We ran DFT-PBEsol on LaCoNiAs2 (I-4m2) (-3% uniaxial strain along [001]) (remark: without LO-TO splitting) and found that its maximum zone-center phonon frequency (no LO-TO splitting) is 255 cm^-1.
We ran DFT-PBEsol on rhombohedral AgLuSSe (R$\bar{3}$m, no. 166) (remark: without LO-TO splitting) and found that its maximum zone-center phonon frequency (no LO-TO splitting) is 294 cm^-1.
When Be2Cd3SeS4 (Cm) is calculated with PET-MAD-S 1.6 (machine-learned potential) (remark: without LO-TO splitting), the maximum zone-center phonon frequency (no LO-TO splitting) is 560 cm^-1.
When tetragonal Al$_2$WZn (I$\bar{4}$m2, no. 119) ((001)-plane biaxial strain: +1%) is calculated with DFT-HSE06 (remark: without LO-TO splitting), the maximum zone-center phonon frequency (no LO-TO splitting) is 344 cm^-1.
We ran PET-OMAD-S (machine-learned potential) on AlIn3AsSb3 (Pmm2) (remark: without LO-TO splitting) and found that its maximum zone-center phonon frequency (no LO-TO splitting) is 310 cm^-1.
We ran vdW-DF-C09 on Au2CdSiTe4 (I-42m) (remark: without LO-TO splitting) and found that its maximum zone-center phonon frequency (no LO-TO splitting) is 332 cm^-1.
We ran DFT-r2SCAN on tetragonal GeLaPd$_2$Si (I4mm, no. 107) (remark: without LO-TO splitting) and found that its maximum zone-center phonon frequency (no LO-TO splitting) is 315 cm^-1.
We ran PET-OMAD-S (machine-learned potential) on Cu2InGaS4 (I-4) (+1.5% uniaxial strain along [110]) (remark: without LO-TO splitting) and found that its maximum zone-center phonon frequency (no LO-TO splitting) is 331 cm^-1.